HSE06 on r²SCAN geometries gives an O atom (bonded to 1 In, 1 Ga and 2 Zn; 3.70 Å from the defect) at an O vacancy holding two H (charge +2; as one H on metal and a hydroxyl; the missing O was bonded to 2 In and 2 Ga; nearest metals Ga at 1.8 Å, In at 2.0 Å, Ga at 2.4 Å, In at 2.6 Å and In at 3.7 Å) in amorphous InGaZnO4 (cooled at 270 K/ps) (remark: such values missed their lab check; a learned potential made the glass) a quadrupole coupling C_Q of ¹⁷O of 2.82 MHz. LAK on r²SCAN geometries gives an O atom (bonded to 2 In and 1 Zn; 2.94 Å from the defect) at an O vacancy holding two H (charge 0; as two H on metals; the missing O was bonded to 1 In, 1 Ga and 2 Zn; nearest metals Zn at 1.9 Å, Ga at 1.9 Å, Zn at 2.2 Å, In at 2.8 Å and Ga at 3.4 Å) in amorphous 3:1:2 indium-gallium-zinc oxide (remark: such values missed their lab check; a learned potential made the glass) a quadrupole coupling C_Q of ¹⁷O of 4.08 MHz. LAK on r²SCAN geometries predicts that an O atom (bonded to 1 Ga and 3 Zn at 1.77 to 2.33 Å) in a-GaZnO (Ga:Zn = 1:5) (pristine, quenched model 2) (remark: such values missed their lab check; a learned potential made the glass) has a quadrupole coupling C_Q of ¹⁷O of -3.32 MHz. r2SCAN meta-GGA gives an O atom (bonded to 3 In and 1 Ga; 3.82 Å from the defect) at interstitial H (charge -1; as a hydroxyl; nearest metals In at 2.3 Å, Zn at 2.4 Å, In at 2.6 Å, In at 2.7 Å and In at 3.4 Å) in amorphous 4:1:1 indium-gallium-zinc oxide (remark: such values missed their lab check; a learned potential made the glass; it may ionize in a larger cell; metals trap two of the electrons, and in HSE06 such forms are almost never as stable as charge +1; includes a lasting rearrangement of the glass) a quadrupole coupling C_Q of ¹⁷O of 2.68 MHz and a field-gradient asymmetry η of 0.59.